Computed values

transition-state theory on optB88-vdW//r²SCAN+rVV10 gives the reaction Mo(CO)6 → MoC6O6(NH2)* (in which the surface's Si-N bond parts, with what it took from the surface in brackets) at a full inhibitor layer of acetylacetone (enol) (bound by Hacac + NH2* → C5H7O2* + NH3; 3.4 per nm²) on amorphous Si3N4 with 4.3 NH2 and 4.3 NH per nm² (1.16 nm² cell, gas at 10 Pa) (remark: not checked against measurements; from a constrained structure, not a true saddle; its edge-sharing tetrahedra may be unusually reactive; one patch of a glass that a learned potential made; the slab has a lower form; with estimated vibrations) a log10 of the rate constant of the reaction from the adsorbed state in s⁻¹ (250 °C) of -30.5.
transition-state theory on ωB97M-V//r²SCAN+rVV10 predicts that the reaction [C6H6N]* + HfCl4 → Cl* + [C6H6N]HfCl3 at a full inhibitor layer of aniline (bound by aniline + OH* → C6H6N* + H2O; 4.2 per nm²), less one molecule per cell, on amorphous HfO2 film surface with an areal OH density of 6.7/nm² (in-plane cell area 1.19 nm², pressure of the gas 10 Pa) (remark: not checked against measurements; from a constrained structure, not a true saddle; one patch of a glass that a learned potential made; the products lie above the transition state; with estimated vibrations) has a log10 of the rate constant of the reaction from the adsorbed state in s⁻¹ (250 °C) of 7.0.
transition-state theory on optB88-vdW//r²SCAN+rVV10 predicts that the reaction O-[C3H9Si]* + Ru(acac)3 → O-Ru(acac)2* + [C3H9Si]acac (Ru(acac)3 = tris(acetylacetonato)ruthenium) at a full inhibitor layer of (dimethylamino)trimethylsilane (bound by SiMe3(NMe2) + H* → SiC3H9* + C2H7N; 2.8 per nm²), less one molecule per cell, on amorphous SiO2 film surface with an areal OH density of 4.1/nm² (in-plane cell area 1.45 nm², pressure of the gas 10 Pa) (remark: not checked against measurements; a higher saddle may lie on the way; crowded by its periodic images; one patch of a glass that a learned potential made; the slab has a lower form; with estimated vibrations) has a log10 of the rate constant of the reaction from the adsorbed state in s⁻¹ (250 °C) of -22.2.
transition-state theory on rev-vdW-DF2//r²SCAN+rVV10 gives the reaction tBuCOOH → C5H9O2* + H* (by C-H scission; tBuCOOH = pivalic acid) on clean Mo(110) surface (in-plane cell area 1.12 nm², pressure of the gas 10 Pa) (remark: this method missed its lab check on sticking probabilities; with estimated vibrations) a log10 of the rate constant of the reaction from the adsorbed state in s⁻¹ (250 °C) of 6.0.
transition-state theory on optB88-vdW//r²SCAN+rVV10 gives the reaction [C5H4N]* + Hf(NMe2)4 → NMe2* + [C5H4N]Hf(NMe2)3* (Hf(NMe2)4 = tetrakis(dimethylamido)hafnium) at a full inhibitor layer of pyridine (bound by pyridine → C5H4N* + ½ H2; 4.7 per nm²) on bare Cu(111) (1.48 nm² cell, gas at 10 Pa) (remark: not checked against measurements; a surface atom is drawn up, over an unknown barrier; from a constrained structure, not a true saddle; with estimated vibrations) a log10 of the rate constant of the reaction from the adsorbed state in s⁻¹ (250 °C) of -14.2.
transition-state theory on rev-vdW-DF2//r²SCAN+rVV10 gives the reaction [C2H3O2]* + Ru(dmbd)(CO)3 → [C2H3O2]Ru(dmbd)(CO)2* + CO (Ru(dmbd)(CO)3 = tricarbonyl(2,3-dimethylbutadiene)ruthenium) at a full inhibitor layer of acetic acid (bound by AcOH → C2H3O2* + ½ H2; 7.6 per nm²), less one molecule per cell, on clean Ru(0001) surface (in-plane cell area 1.57 nm², pressure of the gas 10 Pa) (remark: not checked against measurements; from a constrained structure, not a true saddle; the true top may be higher; with estimated vibrations) a log10 of the rate constant of the reaction from the adsorbed state in s⁻¹ (250 °C) of -13.1.
transition-state theory on rev-vdW-DF2//r²SCAN+rVV10 predicts that the reaction Mo(NMe2)4 → Mo(NMe2)3* + NMe2* (opening one of the surface's Si-Si bonds; Mo(NMe2)4 = tetrakis(dimethylamido)molybdenum) on H/Si(100)-(2×1) at one H per dimer atom (in-plane cell area 1.18 nm², pressure of the gas 10 Pa) (remark: this method missed its lab check on sticking probabilities; a higher saddle may lie on the way; a structure isn't fully relaxed; an electron probably moves on adsorption; an unconfirmed saddle; with estimated vibrations) has a log10 of the rate constant of the reaction from the adsorbed state in s⁻¹ (250 °C) of 3.1.
transition-state theory on rev-vdW-DF2//r²SCAN+rVV10 predicts that the reaction MoCl5 → MoCl4* + Cl* at a full inhibitor layer of butylamine (bound by BuNH2 → C4H10N* + ½ H2; 6.1 per nm²) on bare W(110) (1.48 nm² cell, gas at 10 Pa) (remark: not checked against measurements; each molecule is taken to wait as the bound ion; from a constrained structure, not a true saddle; the adsorbed precursor is ionized, so this holds only at about one per cell; the top may be a constrained point on the way into the layer; with estimated vibrations) has a log10 of the rate constant of the reaction from the adsorbed state in s⁻¹ (400 °C) of -11.6.